Computed values

diamond cubic Si (Fd-3m), Ge on Si's site next to Zn on Si's site, charge +1, spin 3/2, about C3v symmetry, nucleus: Si with 4 Si at 2.36 Å, 6.01 Å from the atom with the most spin, mean of 3 alike; DD-PBE0 on HSE06 geometries (remark: the ground state is unsure; probably depends on the cell's size; sensitive to the k-mesh; the isotropic part lacks core polarization); isotropic ²⁹Si hyperfine parameter A_iso -2.60 MHz; anisotropic part b of the silicon-29 hyperfine interaction (where A∥ = a + 2b) -1.48 MHz